perturbation theory (r²SCAN) gives AlGaN2 [Pmc2_1] (temperature: 300, bands: hse06, carriers: holes, doping: 19) an electronic dielectric constant supplied to AMSET of 4.8.
perturbation theory (r²SCAN) predicts that Sb2TeSe2 [Pnma] (temperature: 600, bands: hse06, carriers: electrons, doping: 19) has an electronic dielectric constant supplied to AMSET of 16.0.
perturbation theory (r²SCAN) gives alpha-TiNBr [Pmmn] (temperature: 300, bands: hse06, carriers: electrons, doping: 19) an electronic dielectric constant supplied to AMSET of 7.8.
perturbation theory (r²SCAN) predicts that Sn5BaS6 [Pmn2_1] (temperature: 600, bands: hse06, carriers: holes, doping: 19) has an electronic dielectric constant supplied to AMSET of 10.1.
perturbation theory (r²SCAN) gives HgSe3 [C2] (temperature: 600, bands: hse06, carriers: electrons, doping: 19) an electronic dielectric constant supplied to AMSET of 11.1.
perturbation theory (r²SCAN) gives Sc2O3 [R-3c] (temperature: 900, bands: hse06, carriers: electrons, doping: 19) an electronic dielectric constant supplied to AMSET of 4.4.
perturbation theory (r²SCAN) predicts that ScYTe2Se2 [C2/c] (temperature: 600, bands: hse06, carriers: electrons, doping: 19) has an electronic dielectric constant supplied to AMSET of 12.5.
perturbation theory (r²SCAN) gives Au2Zn2CuAgSi2Te8 [P2] an electronic dielectric constant supplied to AMSET of 11.9.
perturbation theory (r²SCAN) gives zinc-blende GaN [F-43m] (temperature: 300, bands: hse06, carriers: holes, doping: 19) an electronic dielectric constant supplied to AMSET of 5.5.
perturbation theory (r²SCAN) gives AlNaSb4 [Pnma] (temperature: 600, bands: hse06, carriers: electrons, doping: 19) an electronic dielectric constant supplied to AMSET of 13.6.
perturbation theory (r²SCAN) predicts that TlAuTi [F-43m] (temperature: 600, bands: hse06, carriers: electrons, doping: 19) has an electronic dielectric constant supplied to AMSET of 28.2.
perturbation theory (r²SCAN) predicts that SnZn2SiAs4 [I-4] has an electronic dielectric constant supplied to AMSET of 12.1.
perturbation theory (r²SCAN) gives ZnHgSe2 [Pna2_1] (temperature: 600, bands: hse06, carriers: electrons, doping: 19) an electronic dielectric constant supplied to AMSET of 8.6.
perturbation theory (r²SCAN+U) gives Ni3Hg2O8 [C2/m] (temperature: 600, bands: hse06, carriers: holes, doping: 19) an electronic dielectric constant supplied to AMSET of 10.5.
perturbation theory (r²SCAN+U) gives 2H-NiBaO3 [P6_3/mmc] (temperature: 900, bands: hse06, carriers: electrons, doping: 19) an electronic dielectric constant supplied to AMSET of 5.5.
perturbation theory (r²SCAN) predicts that NbSr2Li3P4 [P-3m1] (temperature: 900, bands: hse06, carriers: holes, doping: 19) has an electronic dielectric constant supplied to AMSET of 7.8.